Simulation summary

Task: estimate the rev-vdW-DF2 result for the reaction Ru(Me-amd)2(CO)2(g) + 4 HCOOH(g) → Ru(s) + 4 HCN(g) + 10 CO(g) + 11 H2(g) (Me-amd: N,N'-dimethylacetamidinate) (remark: this method missed its lab check, putting depositions too far uphill).
Answer: ΔE_rxn (electronic) 19.34 eV, reaction free energy at 200 °C with each gas at 1 bar 3.06 eV, reaction free energy at 300 °C with each gas at 1 bar 0.32 eV and reaction free energy at 400 °C with each gas at 1 bar -2.44 eV

Task: estimate the rev-vdW-DF2 result for the reaction Rh(acac)3(g) + 9 H2O(g) → Rh(s) + 15 CO(g) + 39/2 H2(g) (acac: acetylacetonate) (remark: this method missed its lab check, putting depositions too far uphill).
Answer: ΔE_rxn (electronic) 24.56 eV, reaction free energy at 200 °C with each gas at 1 bar 3.90 eV, reaction free energy at 300 °C with each gas at 1 bar 0.56 eV and reaction free energy at 400 °C with each gas at 1 bar -2.81 eV

Q: What does rev-vdW-DF2 give for the reaction Mo(PhEt)2(g) + 16 O2(g) → Mo(s) + 16 CO2(g) + 10 H2(g) (PhEt: ethylbenzene) (remark: this method missed its lab check, putting depositions too far uphill)?
A: The ΔE_rxn (electronic) is -62.22 eV, the reaction free energy at 200 °C with each gas at 1 bar is -68.51 eV, the reaction free energy at 300 °C with each gas at 1 bar is -69.53 eV and the reaction free energy at 400 °C with each gas at 1 bar is -70.59 eV.

Q: What does optB88-vdW//rev-vdW-DF2 give for the reaction Ir(CH2CHCH2)3(g) → Ir(s) + 2 CH2CCH2(g) + 3/2 C2H2(g) + 2 H2(g) (remark: this method missed its lab check, putting depositions too far uphill)?
A: The ΔE_rxn (electronic) is 5.25 eV, the reaction free energy at 200 °C with each gas at 1 bar is 1.24 eV, the reaction free energy at 300 °C with each gas at 1 bar is 0.54 eV and the reaction free energy at 400 °C with each gas at 1 bar is -0.15 eV.